interstitial H near the Si₄O₅N₂/Si(001) interface (host a-Si₄O₅N₂, depth from interface 1: 0.5 Å, bonded neighbors: 1 Si at q = +1, 1 Si at q = -1) was studied in TASK (remark: one site in one model; a metastable level in HSE06; includes a wider rearrangement of the stack; a lower state of another sort isn't counted; the H stays a proton, with its electrons on the stack's own atoms; not converged with the cell's size; the same calculation in HSE06 missed its lab check), where its transition level above valence band of Si (+1/0) equals 0.82 eV.
Within HSE06, a Si dangling bond (backed by three Si, a centre of the Pb family) near the interface of SiO₂/Si(001) (model 2) (Si side of interface 2, d = 1.3 Å) (remark: one site in one model; one charge is only metastable; this method failed its lab check) is found to have a transition level above valence band of Si (+1/0) of -0.18 eV, a transition level below conduction band of Si (+1/0) of 1.31 eV, a transition level above valence band of amorphous SiO2 (+1/0) of 3.55 eV and a transition level below conduction band of amorphous SiO2 (+1/0) of 3.92 eV.
interstitial H near the Si₃N₄/Si(001) interface (0.5 Å deep in the Si from interface 1, bonds to 1 N at charge +1 vs. 2 Si at charge -1) was studied in HSE06 (remark: one site in one model; one charge is only metastable; this method missed its lab check), where its transition level above valence band of Si (+1/-1) equals 1.21 eV, its transition level below conduction band of Si (+1/-1) equals -0.08 eV, its transition level above valence band of amorphous Si3N4 (+1/-1) equals 2.72 eV and its transition level below conduction band of amorphous Si3N4 (+1/-1) equals 1.72 eV.
near-interface trivalent silicon (two Si back bonds, one O back bond), HfO₂/SiO₂ bilayer on Si(001) (bottom interface Si(001)/SiO₂, no. 4, 0.5 Å on the Si side) was studied in HSE06 (remark: one site in one model; this method failed its lab check), where its transition level above valence band of Si (+1/0) equals 0.24 eV, its transition level below conduction band of Si (+1/0) equals 0.88 eV, its transition level above valence band of amorphous HfO2 (+1/0) equals 3.46 eV, its transition level below conduction band of amorphous HfO2 (+1/0) equals 2.10 eV, its transition level above valence band of amorphous SiO2 (+1/0) equals 4.02 eV and its transition level below conduction band of amorphous SiO2 (+1/0) equals 3.46 eV.
a Si dangling bond (backed by three Si) with B in place of the Si near the interface of HfO2 on Si(001) (0.6 Å into the Si from interface 1, the upper (001) face of Si against HfO2) was studied in HISS (remark: one site in one model; one charge is only metastable; the same calculation in HSE06 missed its lab check), where its transition level above valence band of Si (-1/-2) equals 2.04 eV.
the H interstitial near the interfaces of a ZrO₂/SiO₂/Si(001) gate stack (6.5 Å from interface 1 into the Si, upper Si(001)–SiO₂ interface, q = +1: bonded to 2 Si, q = -1: bonded to 1 Si) was studied in HSE06 (remark: one site in one model; a metastable level; its depth differs with its charge; this method missed its lab check), where its transition level above valence band of Si (+1/0) equals 0.91 eV, its transition level below conduction band of Si (+1/0) equals 0.22 eV, its transition level above valence band of amorphous SiO2 (+1/0) equals 4.89 eV, its transition level below conduction band of amorphous SiO2 (+1/0) equals 2.58 eV, its transition level above valence band of amorphous ZrO2 (+1/0) equals 4.02 eV and its transition level below conduction band of amorphous ZrO2 (+1/0) equals 1.05 eV.
O-vacancy defect near the interface between Al₂O₃ and Si(001) (within the amorphous Al₂O₃ layer, 5.4 Å from its boundary with the upper (001) face of Si (interface 1), bonded neighbors of the site: 4 Al) was studied in TASK (remark: one site in one model; one charge is only metastable; the same calculation in HSE06 missed its lab check), where its transition level above valence band of Si (+1/0) equals 1.42 eV.
a Si dangling bond (backed by three Si) near the interface of Si2N2O on Si(001) (1.0 Å into the Si from interface 2) was studied in HSE06 (remark: one site in one model; one charge is only metastable; this method failed its lab check), where its transition level above valence band of Si (+1/0) equals -0.02 eV.
Within HSE06, a vacant O site near the interface of the Hf₀.₅Zr₀.₅O₂/SiO₂ stack on the (001) face of Si (0.4 Å into the amorphous SiO2 from interface 3, the second interface of SiO2 with Hf0.5Zr0.5O2, at a site bonded to 1 Hf + 1 Si + 1 Zr) (remark: one site in one model; one charge is only metastable; not converged with the cell's size; this method missed its lab check) is found to have a transition level above valence band of Si (+2/0) of -0.18 eV, a transition level below conduction band of Si (+2/0) of 1.31 eV, a transition level above valence band of amorphous Hf0.5Zr0.5O2 (+2/0) of 3.11 eV, a transition level below conduction band of amorphous Hf0.5Zr0.5O2 (+2/0) of 2.20 eV, a transition level above valence band of amorphous SiO2 (+2/0) of 3.67 eV and a transition level below conduction band of amorphous SiO2 (+2/0) of 3.80 eV.
a Si dangling bond (three Si back bonds) near the interface of Al₂O₃/SiO₂/Si(001) (bottom interface Si(001)/SiO₂, no. 4, 0.7 Å on the Si side) was studied in r2SCAN (remark: one site in one model; one charge is only metastable; the same calculation in HSE06 failed its lab check), where its transition level above valence band of Si (+1/0) equals -0.23 eV.